{"formula": "Sr2CaAu2", "sg": "P4/mbm", "case": "neutral Sr antisite on the Ca site (Sr(Ca)), 40-atom supercell, referenced to the pure elements", "xc": "DFT (r2SCAN)", "formation enthalpy [eV]": 0.14}
{"formula": "AgMnBr3", "sg": "C2/m", "case": "neutral Mn antisite on the Ag site (Mn(Ag)), cell size N_atoms = 30", "xc": "MS0", "total spin moment ms of the cell [μB]": 34, "maximum atom-resolved spin moment [μB]": 4.522}